DFT results

* L21 ZrCo2Ga: r²SCAN elastic constant C12 126.0 GPa, elastic constant C44 90.61 GPa, largest spin moment on one atom 0.774 μB, Poisson's ratio (Hill average) 0.296, longitudinal speed of sound in a polycrystal 5.733 km/s, transverse speed of sound in a polycrystal 3.083 km/s
* FeAlGe [I4mm]: PBEsol elastic constant C12 131.0 GPa, elastic constant C13 108.0 GPa, elastic constant C33 248.5 GPa, elastic constant C44 124.2 GPa, largest spin moment on one atom 1.109 μB, Poisson's ratio (Hill average) 0.265
* Heusler Co2FeIn [Fm-3m]: LDA elastic constant C12 178.8 GPa, elastic constant C44 100.6 GPa, largest spin moment on one atom 2.761 μB, Poisson's ratio (Hill average) 0.349, longitudinal speed of sound in a polycrystal 5.508 km/s, transverse speed of sound in a polycrystal 2.650 km/s
* CrIr [P4/mmm], in the unit cell of VIr: GAM elastic constant C12 -111.1 GPa, elastic constant C13 113.5 GPa, elastic constant C33 295.7 GPa, elastic constant C44 185.0 GPa, largest spin moment on one atom 2.395 μB, Poisson's ratio (Hill average) 0.116